Computed values

r²SCAN+rVV10 run on NaCuIn2Te4 (space group I-4) finished: ΔE_f = -0.48 eV per atom
r2SCAN run on beta-dicalcium silicate finished: ΔE_f = -3.31 eV per atom [expt.: formation enthalpy -538 kcal/mol (β, single crystal, 298 K)]
r²SCAN+rVV10 run on ZnSnO (space group Pm) finished: ΔE_f = -0.94 eV per atom
r2SCAN run on B5C2 (space group P2_1/c) finished: ΔE_f = -0.06 eV per atom
r²SCAN+U+rVV10 run on TiCO3 (space group P-1) finished: ΔE_f = -2.32 eV per atom
r2SCAN run on La3Rh2Pt (space group Cmcm) finished: ΔE_f = -0.95 eV per atom
r2SCAN run on ZnScO (space group P3) finished: ΔE_f = -2.22 eV per atom
r²SCAN+U run on Mo3O5 (space group C2/m) finished: ΔE_f = -1.84 eV per atom
r²SCAN+rVV10 run on Ga2RuOS2 (space group P2_1/c) finished: ΔE_f = -0.81 eV per atom
r2SCAN run on SrTiC (space group P4_2/m) finished: ΔE_f = -0.27 eV per atom
r2SCAN run on LaMn2Si2 (space group I4/mmm) finished: ΔE_f = -0.63 eV per atom
r²SCAN+U run on LaCuTc2O6 (space group P4_2/nmc) finished: ΔE_f = -2.09 eV per atom
r2SCAN run on TiO2 (space group P42/n) finished: ΔE_f = -3.18 eV per atom [expt.: TiO2 (phase not stated): formation enthalpy -938.7 kJ/mol (298 K)]
r2SCAN run on Ga2TaO5 (space group Cc), no spin finished: ΔE_f = -2.42 eV per atom
r2SCAN run on Ti3MoN5 (space group P2_1/m) finished: ΔE_f = -1.47 eV per atom
r2SCAN run on CuRh2Se4 (space group Fd-3m) finished: ΔE_f = -0.48 eV per atom